First-principles data

We ran DFT (PBE) on the V(W)⁰ defect in GeSiW [I4mm, #107] (27-atom host supercell) and found that its density of electronic states g(E) within roughly 0.4 eV on either side of the Fermi level is 0.210 states/eV per atom.
When the (11-20) surface plane of N2SiZn [R3m, #160] (6.1 Å slab) is calculated with optB88-vdW (remark: doubtful: it includes the strain energy of another functional's geometry), the E_surf is 1.5 J/m².
When In2N5Sc2Y [R-3m, #166] is calculated with PET-OMAD-S (machine-learned potential), the heat of formation is -1.1 eV per atom.
When the (001) surface of CdO [Fm-3m] (7.1 Å film) is calculated with DFT (PBEsol) (remark: doubtful), the WF is 5.0 eV.
When the V(K)⁰ defect in K2NiO2 [I4/mmm, #139] (25-atom simulation cell, -1% equibiaxial strain parallel to (001)) is calculated with r²SCAN+rVV10, the calculated width of the largest electronic gap close to E_F is 1.196 eV and the calculated energy gap between occupied and unoccupied states is 0.000 eV.
We ran DFT (PBE) on the (11-20) surface plane of ordered Mg0.75Zn0.25O [R-3m, #166] (4.5 Å slab) and found that its EA is 3.7 eV.
We ran r2SCAN meta-GGA on Nb3Rh [Pm-3n] and found that its density of electronic states g(E) within roughly 0.4 eV on either side of the Fermi level is 0.785 states/eV per atom.
When the (100) surface plane of Cu2Pt [I4/mmm, #139] (6.9 Å slab) is calculated with DFT-LDA (remark: doubtful: it includes the strain energy of another functional's geometry), the E_surf is 2.3 J/m².
When the (11-20) surface plane of BeSiZr [P63/mmc, #194] (5.6 Å slab) is calculated with revTPSS, the WF is 4.4 eV.
When the (001) surface of NaO3Br [P213] (13.3 Å film) is calculated with DFT (PBEsol), the E_surf is 0.2 J/m².
We ran DFT-LDA on a slab cut parallel to the (110) plane of FeTi (approx. thickness 8 Å, Os instead of the outermost Fe) and found that its WF is 5.1 eV.
We ran r2SCAN meta-GGA on Al3InP2AsSb [Pm] and found that its cell volume per atom is 24 Å3/atom.
We ran HSE06@PBE on the (010) surface plane of GaInS3 [Cm, #8] (7.6 Å slab) and found that its EA is 4.4 eV.
When ε-InSe is calculated with PET-OMAD-S+D3(BJ) (machine-learned potential), the cell volume per atom is 27 Å3/atom.
When Cd4Mg2S3Se3 [P-3m1, #164] is calculated with MS2 (remark: doubtful: the average over energy may be far from the value at the Fermi level itself, and can even change the other way), the density of electronic states g(E) within roughly 0.4 eV on either side of the Fermi level is 0.045 states/eV per atom.
When AgCuNa2O4 [P-1, #2] is calculated with PBE0, the calculated width of the largest electronic gap close to E_F is 3.121 eV and the calculated energy gap between occupied and unoccupied states is 3.121 eV.